bare W(110), surface W atom (bonded to 10 W, and to N of the adsorbate; 0.1 Å above the adsorbate-free surface's top heavy atom; one of 3 alike) beside the adsorbed product of the step Hf(NMe2)4 → Hf(NMe2)3* + NMe2*, coverage 0.88 per nm²; r²SCAN ΔSCF on r²SCAN+rVV10 geometries (remark: its lab check passed, but had no case like this; the product may have lower forms); tungsten 4f7/2 electron binding energy below the Fermi level after calibration against a single experimental peak: 31.20 eV; W 4f7/2 CLS relative to the substrate component: -0.19 eV; initial-state part of BE(W 4f7/2) − BE(substrate W 4f7/2): -0.02 eV; core-hole screening contribution to the W 4f7/2 BE shift relative to the substrate signal: -0.17 eV